the CuSrAs(11-20) surface (P63/mmc, no. 194) (4.2 Å thin film) was studied in HSE06 hybrid DFT (remark: doubtful: this k-mesh is coarse for a metal), where its ionization potential (IP) equals 3.9 eV.
Within DFT (PBEsol), the (100) surface of SrTeF6 (C2/m) (13.4 Å film) is found to have an ionization potential (IP) of 7.2 eV.
Within DFT (PBEsol), the CdAgCsTe2(100) surface (I-4m2, no. 119) (9.1 Å thin film) is found to have an ionization potential (IP) of 4.3 eV.
the AgSbS2(010) surface (P2/c, no. 13) (11.4 Å thin film) was studied in HSE06 hybrid DFT, where its ionization potential (IP) equals 5.0 eV.
Within DFT (PBEsol), the Al3GaAsSb3(11-20) surface (P3m1, no. 156) (6.4 Å thin film) is found to have an ionization potential (IP) of 5.1 eV.
A 2D form of CrInS3 (Cmc21, no. 36) (layer count 1) was studied in r2SCAN+rVV10, where its ionization potential (IP) equals 6.6 eV.
Within r2SCAN+D3(BJ), the CuBa2LiP2(11-20) surface (P-6m2, no. 187) (8.6 Å thin film) is found to have an ionization potential (IP) of 2.9 eV.
A neutral S vacancy (site 1 of 2) in a sheet of ZrS2Br2 (30-atom cell) was studied in HISS (remark: doubtful), where its ionization potential (IP) equals 7.3 eV.
Within HSE06 hybrid DFT, the CoV2BaO8(10-10) surface (P-3, no. 147) (13.4 Å thin film) is found to have an ionization potential (IP) of 8.4 eV.
The (100) surface of YSc2N3 (Pmmn) (8.1 Å film) was studied in HSE06 hybrid DFT, where its ionization potential (IP) equals 3.2 eV.
The (010) surface of MgBe2S3 (Cc) (5.5 Å film) was studied in r2SCAN meta-GGA, where its ionization potential (IP) equals 6.1 eV.
The (11-20) surface of LaYAsSb (R3m) (4.3 Å film) was studied in AM05, where its ionization potential (IP) equals 3.9 eV.
the VOF(001) surface (P41212, no. 92) (4.6 Å thin film) was studied in HSE12 (remark: doubtful: this k-mesh is coarse for a metal), where its ionization potential (IP) equals 5.5 eV.
Within r2SCAN meta-GGA, the (010) surface of Rb2LiVS4 (Fddd) (13.0 Å film) is found to have an ionization potential (IP) of 5.3 eV.
A sheet of RhBr3 (C2/m) (4 layers) was studied in rVV10, where its ionization potential (IP) equals 6.1 eV.
Within HISS, the IrSbS(100) surface (Pca21, no. 29) (9.0 Å thin film) is found to have an ionization potential (IP) of 5.5 eV.